Simulation summary

| Compound | Method | Remark | log10(k∞,max/s⁻¹) at 200 °C | log10(k∞,max/s⁻¹) at 300 °C | log10(k∞,max/s⁻¹) at 400 °C |
|---|---|---|---|---|---|
| the gas-phase reaction Sc(NiPr2)3 → Sc(NiPr2)2 + NiPr2 | a collision-limit estimate on r2SCAN-D4//PBE0-D3(BJ) | not checked against measurements | -16.9 | -10.2 | -5.5 |
| gas-phase reaction BMe2(OH) → BMe(OH) + Me | a collision-limit estimate on PBE0-D3(BJ) | not checked against measurements | -27.9 | -19.8 | -14.1 |
| gas-phase reaction GaBr3(PH3) → GaBr3 + PH3 | a collision-limit estimate on PBE0-D3(BJ) | not checked against measurements | 9.7 | 11.0 | 11.9 |
| the gas-phase reaction SnH3(OEt) → SnH3 + OEt | a collision-limit estimate on PBE0-D3(BJ) | not checked against measurements | -14.4 | -8.6 | -4.5 |